Computed values

| formula | symmetry | case | theory | remark | result |
|---|---|---|---|---|---|
| gaseous RuClBr2 | - | name: dibromochlororuthenium | B2GP-PLYP-D3(BJ)//ωB97X-D3(BJ) | not checked against measurements; a ground state's spin is unsure | adiabatic ionization energy 8.93 eV |
| dissociation of aqueous [Ru(C3H4N2)(H2O)5]²⁺ into [Ru(C3H4N2)(OH)(H2O)4]⁺ and H⁺ | - | ligand, in any protonation state: imidazole | DLPNO-CCSD(T)/CBS//B3LYP-D4 plus ωB97M-V/SMD solvation with no outer waters and a literature proton hydration energy | the same calculation in ωB97M-V/SMD missed its lab check; the method's mean absolute error on like measurements is 4.4 log units | pKa at 25 °C 10.5 |
| full-Heusler YPd2Pb | - | crystal structure from r2SCAN | PBEsol + Boltzmann transport with a constant mean free path | not checked against measurements; the lattice has imaginary phonons at 295 K in one or more functionals | transverse orbital magnetoresistance Δρ/ρ (averaged over three axes, with field times mean free path at 100 T nm) 2.1 %; transverse orbital magnetoresistance Δρ/ρ (averaged over three axes, with field times mean free path at 1000 T nm) 49 %; longitudinal orbital magnetoresistance Δρ/ρ (averaged over three axes, with field times mean free path at 100 T nm) 1.7 %; longitudinal orbital magnetoresistance Δρ/ρ (averaged over three axes, with field times mean free path at 1000 T nm) 33 % |
| a-In-Ga-O (In:Ga = 3:1) containing an O_i defect | - | peroxide site, bond lengths at q = 0: O(1)–Ga 1.96 Å, O(1)–In 2.20 Å, O(2)–Ga 1.88 Å, O(2)–In 2.56 Å | HSE06 (relaxed in HSE06) | a learned potential made the glass; not checked against measurements, and a related check on crystals missed; the RPA puts such levels lower in energy; one site in one model | transition level below conduction band (0/-2) 0.70 eV |
| bare Ru(0001) | - | reaction SiH3(NiPr2) → SiH2(NiPr2)* + H* (SiH3(NiPr2) = (diisopropylamino)silane) at a full inhibitor layer of (dimethylamino)trimethylsilane (bound by SiMe3(NMe2) → SiC5H14N* + ½ H2; 1.9 per nm²), less one molecule per cell,, 1.57 nm² cell, gas at 10 Pa | transition-state theory on r2SCAN+rVV10 | not checked against measurements; an upper limit; with estimated vibrations | log10 of the reaction probability per collision (250 °C) 0.0 |
| gaseous FeH2 | - | name: iron dihydride | ωB97M-V without VV10//ωB97X-D3(BJ) | not checked against measurements | mean static electronic polarizability 5.07 Å³ |
| chlorine-passivated silicon (001) 2×1 surface having SB steps with rebonded edge atoms | - | reaction PH3(g) + Cl* → PH2* + HCl(g) (exchange with a surface group; the two bonds swap partners) at a surface Si atom that is rebonded to a step, 4.73 nm² slab cell | RPBE//r2SCAN+rVV10 | not checked against measurements; a higher saddle may lie on the way; includes a rearrangement after desorption; the saddle covers only a later part of the step | overall barrier (largest rise from any state to a later one, desorption included) 1.51 eV |
| the aqueous cleavage of the Si-C bond of Si(OH)3-CH2SiH3 (a cluster model of SiC or SiCO) by HF | - | 3 further explicit waters, etchant at 1 mol/L, dissociative path | ωB97M-V/SMD//B3LYP-D4 | this method missed its lab check; in ωB97M-V/SMD it lies below a neighboring minimum, so is no barrier from that side | Gibbs energy of the second transition state relative to the separated reactants (Si-C breaks and H transfer, 25 °C) 153.6 kJ/mol |
| gaseous Mn(allyl) | - | name: (allyl)manganese | r2SCAN-D4//ωB97X-D3(BJ) | the quintet is spin-contaminated, so the true gap may differ much | electronic energy of the quintet relative to the septet 0.69 eV |
| amorphous Ta2O5 with 4.7 OH per nm², carrying the product of MoCl5 → MoCl4* + Cl* (with one of the surface's O pulled off it and onto the Mo in the product's settled form) | - | reaction MoOCl4* + H2 → MoHCl4(OH)*, 1.27 nm² cell | ωB97M-V//r2SCAN+rVV10 | not checked against measurements; a higher saddle may lie on the way; one patch of a glass that a learned potential made; the precursor's own reaction is doubtful; the reference surface relaxed to a lower form; the slab has a lower form | activation barrier (from the adsorbed state) 2.12 eV; transition-state energy (relative to the separated reactants) 2.00 eV |
| La-Rh-Ga compound LaRh3Ga2 | P6/mmm, no. 191 | crystal structure from r2SCAN | PBEsol + Boltzmann transport with a constant mean free path | the same calculation in r2SCAN missed its lab check; may not be converged; so anisotropic that a polycrystal's value can lie far from the mean | ordinary weak-field Hall coefficient at 295 K (negative if electron-like) (field along a) -0.401 ×10⁻¹⁰ m³/C; ordinary weak-field Hall coefficient at 295 K (negative if electron-like) (field along c) 10.8 ×10⁻¹⁰ m³/C; ordinary weak-field Hall coefficient at 295 K (negative if electron-like) (averaged over directions) 3.33 ×10⁻¹⁰ m³/C |
| reaction Cu(Me-amd)* + H* → Cu* + HMe-amd* on Cu(111) | - | HMe-amd: N,N'-dimethylacetamidine, Me-amd: N,N'-dimethylacetamidinate | rev-vdW-DF2 | the saddle is only one stage's, and another may be higher; DFT didn't follow the whole path | Cu-N distance in the transition state (breaking bond) 1.99 Å; N-H distance in the transition state (forming bond) 1.57 Å; magnitude of the transition state's imaginary frequency (rigid slab) 993 cm-1; net Bader charge on the adsorbate in the transition state -0.13 e; zero-point correction to the forward barrier -0.08 eV |
| O out-diffusion at the Nb(110) surface | - | areal density 1.6 O atoms/nm², from the strongest binding site no more than 2.15 Å below the surface to the strongest one on it | RPBE + harmonic transition-state theory on rescaled rev-vdW-DF2 geometries and vibrations | - | log10 of the rate constant in s⁻¹ (200 °C) 10.8; log10 of the rate constant in s⁻¹ (300 °C) 11.2; log10 of the rate constant in s⁻¹ (400 °C) 11.5 |
| SiO adsorbed on the (110) facet of Mo3Si with Si as the terminating layer | - | - | optB88-vdW//rev-vdW-DF2 | the same calculation in rev-vdW-DF2 missed its lab check on binding energies | harmonic free energy of adsorption at 10 Pa (200 °C) -1.31 eV; harmonic free energy of adsorption at 10 Pa (300 °C) -1.06 eV; harmonic free energy of adsorption at 10 Pa (400 °C) -0.82 eV |
| gaseous WO(OMe) | - | name: methoxooxotungsten | CCSD(T)//ωB97X-D3(BJ) | not checked against measurements | vertical ionization energy 8.46 eV; vertical electron affinity 1.35 eV |
| gaseous AlMe2(iBu)⁺ | - | doublet, cation of: isobutyldimethylaluminium | ωB97X-D3(BJ) | - | Hirshfeld charge on the Al atom 0.64 e; Hirshfeld charge on each methyl ligand -0.07 e; Hirshfeld charge on the isobutyl ligand 0.50 e; Hirshfeld spin population on the Al atom 0.13; Hirshfeld spin population on each methyl ligand 0.05; Hirshfeld spin population on the isobutyl ligand 0.77 |
| gas-phase dissociative electron attachment e⁻ + Sn(vinyl) → Sn + C2H3⁻ | - | - | B2GP-PLYP-D3(BJ)//ωB97X-D3(BJ) | not checked against measurements; an atom's spin-orbit lowering may be too small | thermochemical threshold energy at 0 K 2.09 eV |
| clean Si(001)-2×1 with +3.0% in-plane biaxial strain | - | reaction N (adatom) + Si (top layer) → N (top layer) + Si (adatom) (an adatom's exchange into the top layer), 2.51 nm² slab cell | transition-state theory on rev-vdW-DF2//r2SCAN+rVV10 | not checked against measurements; a bare dimer is flat rather than buckled in some state; its electronic state is in doubt; on this stretched face a flat dimer may be lower | log10 of the rate constant of crossing the barrier in s⁻¹ (400 °C) 4.9; log10 of the rate constant of crossing the barrier in s⁻¹ (600 °C) 6.7; log10 of the rate constant of crossing the barrier in s⁻¹ (800 °C) 7.9; log10 of the rate constant of crossing the barrier in s⁻¹ (1000 °C) 8.7 |
| amorphous In-Zn oxide (In:Zn = 1:2) | - | O atom (bonded to 1 In and 3 Zn; 3.81 Å from the defect) at interstitial H (charge +1; as a hydroxyl; nearest metals Zn at 2.5 Å, Zn at 2.6 Å, In at 2.6 Å, In at 2.6 Å and Zn at 2.8 Å) | r2SCAN | not checked against measurements; a learned potential made the glass; without the cell's charged background, about 0.2 eV higher per unit of positive charge; with the core hole its sign may differ | initial-state O 1s binding-energy shift (relative to its element's mean in the defect-free film) 0.07 eV; initial-state O 1s binding-energy shift (relative to the same atom without the defect) 0.11 eV |
| gas-phase reaction AlH3 → AlH2 + H | - | - | a collision-limit estimate on ωB97M-V//PBE0-D3(BJ) with Lindemann falloff | not checked against measurements | log10 of an upper bound on the rate constant in s⁻¹ (300 °C, in 100 Pa of N2) -20.8 |
| a-Al2O3/a-In3GaZn2O8 interface with a nearby oxygen vacancy | - | 2.1 Å into the amorphous Al2O3 from interface 2, total charge +1, reaction: H in the O vacancy → the vacancy + H on a nearby anion | r2SCAN | one path at one site in one model; the products have a lower arrangement; only H's modes are counted, with one too many at the saddle; not checked against measurements | zero-point correction to the forward barrier (with hydrogen) 0.016 eV; zero-point correction to the forward barrier (with deuterium) 0.011 eV; zero-point correction to the reverse barrier (with hydrogen) -0.095 eV; zero-point correction to the reverse barrier (with deuterium) -0.067 eV; zero-point correction to the reaction energy (with hydrogen) 0.111 eV; zero-point correction to the reaction energy (with deuterium) 0.078 eV |
| C diffusion along the Σ5 (001) twist grain boundary in fcc Rh | - | - | PBEsol | the same calculation in r2SCAN missed its lab check | migration barrier of the interstitial C (along [310]) 1.41 eV |
| Ni2ZrAl | Fm-3m | - | TASK | not checked against measurements; the lattice has imaginary phonons at 295 K in one or more functionals | product ρλ of resistivity and mean free path (constant mean free path) 9.47 ×10⁻¹⁶ Ω m² |
| Sb in place of one Co atom 0.7 Å below the Si-terminated CoSi2(111) surface | - | Sb relaxes off the site | RPBE on rescaled rev-vdW-DF2 geometries | the same calculation in rev-vdW-DF2 missed its lab check on pure metals; the thin clean slab is slightly more stable with its upper planes slid; reference state: metastable, as a structure with a displaced host atom lies lower | segregation energy (from the like site 3.8 Å deep, negative if this site is favored) -2.55 eV |
| bare alpha-Al2O3 (0001) | - | surface Al atom (bonded to 3 O, and to O of the adsorbate; 0.4 Å above the adsorbate-free surface's top heavy atom) beside reacted CF3COOH (split into C2F3O2 (on Al) and H (on O)), coverage 0.73 × 10¹⁴ cm⁻² | r2SCAN on r2SCAN+rVV10 geometries | other products may be lower | Bader charge of Al (ground state) 2.49 e; Bader charge of Al (with the core hole, counting its charge) 2.98 e |
| the aqueous cleavage of the B-O bond of BF2-OSi(OH)3 (a cluster model of borosilicate glass) by H3PO4 | - | 3 further explicit waters, etchant at 1 mol/L, associative path | ωB97M-V/C-PCM//B3LYP-D4 | this method missed its lab check; no saddle was found, so a constrained structure stands in for it | Gibbs energy of the first transition state relative to the separated reactants (B-O forms and H transfer, 25 °C) 7.9 kJ/mol; Gibbs energy of the third transition state relative to the separated reactants (B-O breaks, 25 °C) 49.4 kJ/mol |
| the fcc Ir(111) / 3 atomic planes of N-terminated rock-salt TiN(111) / fcc Ir(111) junction | - | listed from the bottom up, matched at 16:13:16 surface cells, strained by up to 0.5%, each crystal's close-packed rows turned from the last one's by 14° then 14°, the two leads aligned | r2SCAN | this method missed its lab check; an idealized interface | work of adhesion (between the TiN and the upper Ir) 2.72 J/m² |
| polar orthorhombic HfO2 (space group 29) with cation-site Al at 12.5% and compensating O vacancies on 3.12% of the O sublattice | - | (001) layer strained biaxially by -2%, random alloy modelled by a single Hf28Al4O62 SQS, no domain walls, long axis as 1 and polarization direction as 3, fluorite taken as the nonpolar reference | LDA | not checked against measurements; a more distorted form of the stress-free polar phase is lower | piezoelectric constant d33,f of a clamped film (along its normal) -5.04 pm/V |
| RuSi | Pm-3m | (210) surface, outer planes as cut: Si/Ru/Si/Ru at depths of 0.0/0.7/1.3/2.0 Å | rev-vdW-DF2 | not checked against measurements | work function 4.77 eV |
| Ge(100)-2×1 saturated with one OH and one H per dimer (OH groups aligned on one side of the row) | - | band of the O-H stretch of OH bonded to Ge (the lower in wavenumber of 2 such; one mode per cell) at the reacting site after the step O-H* + HfCl4 → O-HfCl3* + HCl, lateral cell size 1.3 nm² | rev-vdW-DF2 | the product may have lower forms | mean length of the stretching bonds 0.983 Å |
| amorphous HfO2 with 6.7 OH per nm² | - | Br atom (bonded to Hf, and to Hf of the surface) of intact adsorbed HfBr4, coverage 0.84 per nm² | PBEsol ΔSCF on r2SCAN+rVV10 geometries | its lab check passed, but had no case like this; one small patch, and a learned potential made the glass | core-level Br 3d5/2 binding energy (from the vacuum level of the adsorbate-free surface, calibrated to one measured line) 73.31 eV |
| the aqueous equilibrium [Hf(OH)4(H2O)2] + NH2OH ⇌ [Hf(NH2O)(OH)3(H2O)2] + H2O | - | ligand, in any protonation state: hydroxylamine | ωB97M-V/SMD//B3LYP-D4 with 12 explicit outer waters | not checked against measurements, and ωB97M-V/SMD's mean absolute error on binding constants is 1.8 log units | log10 of the equilibrium constant at 25 °C 5.6; standard Gibbs energy of reaction at 25 °C -31.9 kJ/mol |